Computed values

Mo_Ta substitutional defect in amorphous Ir45Ta55 (avg. over sites) was studied in DFT (r2SCAN) (remark: a learned potential made the glass), where its Bader charge of Mo equals 0.15 e, its Bader volume of Mo equals 15.1 Å³, its magnetic moment of Mo equals 0.0 μB and its distance from Mo to its nearest atom equals 2.62 Å.
An O atom (bonded to 2 In and 2 Ga at 1.87 to 2.26 Å) in amorphous InGaZnO4 (defect-free, quenched sample 8) was studied in DFT (r2SCAN) (remark: such values missed their lab check; a learned potential made the glass), where its quadrupole coupling C_Q of ¹⁷O equals 1.74 MHz and its field-gradient asymmetry η equals 0.77.
Within DFT (r2SCAN), the coincidence interface of Ru(0001) with Si-terminated 3C-SiC(111) (matched at 4:3 surface cells, rotated by 30°, SiC strained by 1.4% and 1.4%) (remark: this method missed its lab check; an idealized interface) is found to have a work of adhesion of 4.11 J/m².
Within ωB97M-V//ωB97X-D3(BJ), the gas-phase dissociation ClF5⁺ → ClF4⁺ + F (remark: not checked against measurements) is found to have a dissociation energy at 0 K of 0.14 eV.
NH3-mediated hydrolytic cleavage of the Si–Si bond of the silicon model cluster Si(SiH3)(OH)2-SiH3 in water (microsolvated by 3 extra waters, 1 mol/L etchant, associative route) was studied in ωB97M-V/SMD//B3LYP-D4 (remark: this method missed its lab check), where its Gibbs energy of the reactant complex relative to the separated reactants (25 °C) equals 15.7 kJ/mol, its Gibbs energy of the first transition state relative to the separated reactants (Si-O forms and H transfer, 25 °C) equals 51.8 kJ/mol, its Gibbs energy of the intermediate relative to the separated reactants (adduct, 25 °C) equals 42.5 kJ/mol and its Gibbs energy of the product complex relative to the separated reactants (25 °C) equals -88.7 kJ/mol.
gaseous H2O (name: water) was studied in PBE0-D3(BJ)//ωB97X-D3(BJ) (remark: not checked against measurements), where its adiabatic ionization energy equals 12.40 eV.
Within r2SCAN+rVV10, a freestanding (-101)-oriented monoclinic Hf0.5Zr0.5O2 (P21/c) thin film with a thickness of 16 cation layers (Hf and Zr alternating from plane to plane, clean and uncapped) (remark: not checked against measurements) is found to have a surface stress along the cell's 5.21 Å edge (positive if tensile) of -2.32 N/m, a surface stress perpendicular to the cell's 5.21 Å edge (positive if tensile) of 4.98 N/m and a magnitude of the shear surface stress along the cell's 5.21 Å edge of 0.02 N/m.
Within r2SCAN ΔSCF on r2SCAN+rVV10 geometries, a Cl atom (in Cl2Hf; bonded to Hf; accepting an H bond from O) of the adsorbed product of the step O-H* + O-HfCl3* → (O)2HfCl2* + HCl (earlier: HfCl4 binds at O-H and loses Cl as HCl) on (0001)-oriented α-Al2O3 with its surface hydroxylated to 15.3 bridging OH per nm² (θ = 0.73 nm⁻²) (remark: not checked against measurements; the product may have lower forms) is found to have a core-level Cl 2p3/2 binding-energy shift (relative to Cl bonded to Hf in gaseous HfCl4) of -3.37 eV, an initial-state part of the Cl 2p3/2 shift (relative to Cl bonded to Hf in gaseous HfCl4) of -2.53 eV and a final-state (screening) part of the Cl 2p3/2 shift (relative to Cl bonded to Hf in gaseous HfCl4) of -0.84 eV.
the surface reaction SiClF* → SiF* + Cl* on the Ni-terminated δ-Ni2Si(100) surface (axes b < a < c) was studied in harmonic transition-state theory on rev-vdW-DF2 (remark: this method missed its lab check on barriers), where its log10 of the forward rate constant in s⁻¹ (200 °C) equals 11.1, its log10 of the forward rate constant in s⁻¹ (300 °C) equals 11.4, its log10 of the forward rate constant in s⁻¹ (400 °C) equals 11.6 and its log10 of the backward rate constant in s⁻¹ (300 °C, per site at unit coverages) equals 10.6.
Within r2SCAN + transition-state theory with r2SCAN vibrations, Pt–vacancy pair on the Al sublattice in cubic PtAl (P2_13) (remark: this method missed its lab check on diffusion in compounds) is found to have a log10 of the defect's own diffusion coefficient in cm²/s at 300 °C of -12.5.
an O dangling bond (backed by one Si) with added CH3 near the interface of SiO2 on Si(001) (depth in a-SiO2 = 4.0 Å, relative to interface 1) was studied in DFT (r2SCAN) (remark: one site in one model; this method missed its lab check), where its C-H bond length (charge state 0) equals 1.081 Å, its harmonic C-H stretch wavenumber (charge state 0) equals 3193 cm-1, its anharmonic C-H stretch wavenumber (charge state 0) equals 3084 cm-1, its harmonic C-D stretch wavenumber (charge state 0) equals 2344 cm-1 and its anharmonic C-D stretch wavenumber (charge state 0) equals 2285 cm-1.
CH3 adsorbed on the Mo(110) surface with 5.3 preadsorbed CH3 per nm² (in-plane cell area 1.12 nm²) was studied in rev-vdW-DF2, where its net Bader charge on the adsorbate equals -0.55 e, its work function change on adsorption equals 0.06 eV and its highest harmonic wavenumber of the adsorbate equals 2838 cm-1.